{"formula": "reaction Si3H8* → SiH3SiH2* + SiH3* on Ni/Si-terminated NiSi(111) precovered with 1.7 CH2CHCH2 per nm²", "case": "in-plane cell area 1.16 nm²", "xc": "harmonic transition-state theory on optB88-vdW//rev-vdW-DF2", "remark": "the same calculation in rev-vdW-DF2 missed its lab check on clean surfaces' barriers; getting through the layer probably has a higher barrier; the saddle is mainly another motion than the bond's breaking", "log10 of the forward rate constant in s⁻¹ at 200 °C": 6.0, "log10 of the forward rate constant in s⁻¹ at 300 °C": 6.8, "log10 of the forward rate constant in s⁻¹ at 400 °C": 7.3, "log10 of the backward rate constant in site⁻¹ s⁻¹ at 300 °C and unit coverages": -3.5, "decadic logarithm of the reactive sticking coefficient at 300 °C in the absence of blocking by the layer": -3.4}
{"formula": "gaseous Ga(OAc)3", "case": "name: tris(acetato)gallium", "xc": "binary-encounter-Bethe (BEB) theory on Hartree-Fock orbitals with an ωB97M-V threshold", "remark": "not checked against measurements", "electron-impact TICS at 12 eV [Å²]": 0.160, "electron-impact TICS at 15 eV [Å²]": 1.07, "electron-impact TICS at 20 eV [Å²]": 4.72}
{"formula": "m-phase HfO2(001) on an amorphous SiO2 layer", "case": "Hf atom (bonded to 6 O at 2.05 to 2.30 Å; 2.1 Å from the defect's centre; 4.1 Å into the monoclinic HfO2 from the interface) at an O vacancy (charge 0; 5.9 Å into the monoclinic HfO2 from the interface) in a stack", "xc": "hybrid DFT (HSE06)", "remark": "one small model of the interface", "IAO atomic charge of hafnium in the electronic ground state [e]": 1.30}
{"formula": "ordered Hf0.5Zr0.5O2", "sg": "Pc, monoclinic", "case": "substitutional Al on the Hf site neighboring substitutional F on the O site (AlHf–FO), polar orthorhombic phase, Hf and Zr in alternate (001) planes, charge +1, spin 1/2, on the O site with 2 Hf and 1 Zr at a mean 2.11 Å, about C1 symmetry, nucleus: Al with 5 O at 1.84 to 1.96 Å, part of the defect, 1.96 Å from the atom with the most spin", "xc": "r2SCAN on HSE06 geometries", "remark": "a lower, rearranged state exists; the sign means little, as η is near 1", "quadrupole coupling constant CQ(²⁷Al) [MHz]": 3.90}
{"formula": "a-Zn2SiO4", "case": "reaction Zn-O + CH3OH → Zn-OCH3 + H-O of one molecule with one Zn-O bond, for one 1.97 Å Zn–O linkage taken as typical, its attacked Zn having 4 bonds to O and its outgoing O having 1 to Si and 2 to Zn, at 117° and 130° to the linkage", "xc": "PBE0-D3(BJ) on r2SCAN+rVV10 geometries", "remark": "a learned potential made the glass", "theoretical Eg (Γ point, unreacted cell without the molecule) [eV]": 4.85, "theoretical supercell band gap at Γ with the unreacted molecule nearby [eV]": 4.78, "theoretical Γ-point electronic gap of the cell in the reaction's final state [eV]": 4.65}
{"formula": "OH-terminated α-cristobalite SiO2(101) with 4.9 single Si-OH groups per nm²", "case": "band of the skeletal bend at N bonded to two C and Si (mixed with the rock of CH3 bonded to C; one mode per cell) at the reacting site after the step O-SiMe3* + SiH2(NEt2)2 → O-SiH2(NEt2)* + SiMe3(NEt2) (earlier: SiMe3(NMe2) binds at O-H and loses NMe2 as HNMe2), in-plane cell area of 1.6 nm²", "xc": "r2SCAN+rVV10", "remark": "not checked against measurements; the product may have lower forms; less sure, as it couples to atoms that were held", "IR intensity per cell with the field normal to the surface [km/mol]": 14}
{"formula": "HfO2 (hafnium oxide)", "sg": "Pca21, orthorhombic", "case": "polar orthorhombic phase (b < c < a), resolved shear on (001) in [100], other stresses zero", "xc": "DFT (r2SCAN)", "linear-elastic shear modulus [GPa]": 98}
{"formula": "alpha-alumina", "sg": "R-3c, rhombohedral", "case": "substitutional La on the Al site neighboring substitutional La on the Al site (LaAl–LaAl), charge -1, spin 1/2, about C1 symmetry, nucleus: La with 9 O at 2.17 to 3.02 Å, part of the defect, 3.29 Å from the atom with the most spin", "xc": "r2SCAN on HSE06 geometries", "remark": "hardly checked against measurements for such a metal; the orbital term is left out, and may be large; the isotropic part lacks core polarization", "isotropic part of the ¹³⁹La hyperfine tensor [MHz]": 304, "anisotropic ¹³⁹La hyperfine coupling constant b (A∥ = a + 2b) [MHz]": 29.7}